According to RPBE, a single copper adatom on Co(0001) whose surface layer is a quarter Si (remark: the added element's arrangement is assumed) has a distance to the nearest Co atom (at its lowest site) of 2.45 Å, a height above the clean surface's outermost atom (at its lowest site) of 1.94 Å, a Bader charge (at its lowest site) of 0.03 e and a magnitude of its Hirshfeld spin moment (at its lowest site) of 0.11 μB.

At the DFT (PBEsol) level, a single Cu adatom on Co_1ML/Cu(100) (pseudomorphic) (remark: the added element's arrangement is assumed) shows a distance to the nearest Co atom (at the easiest hop's saddle) of 2.27 Å, a height above the clean surface's outermost atom (at the easiest hop's saddle) of 1.73 Å, a Bader charge (at the easiest hop's saddle) of -0.01 e and a magnitude of its Hirshfeld spin moment (at the easiest hop's saddle) of 0.09 μB.